crystal	system	theory	remark	core-level W 4f7/2 binding energy (from the Fermi level, calibrated to one measured line) [eV]	core-level W 4f7/2 binding-energy shift (relative to the substrate's own line) [eV]
bare W(110) surface	surface W atom (bonded to H and 10 W; level with the adsorbate-free surface's top heavy atom; one of 2 alike) beside the adsorbed product of the step B2H6 → H* + B2H5* (B2H6 dissociates at its B-H bond), adsorbed at an areal density of 0.88/nm²	PBEsol ΔSCF on r2SCAN+rVV10 geometries	its lab check passed, but had no case like this; the product may have lower forms	31.20	-0.19